Calculated properties

compound & symmetry & functional & remark & ΔE$_{mix}$ vs. Pmmn ScOCl and Pmmn VOCl [meV atom⁻¹] \\
\hline
VSc$_3$O$_4$Cl$_4$ & Fmm2 & HSE06+D3(BJ) & doubtful: it includes the strain energy of another functional's geometry & 8.204 \\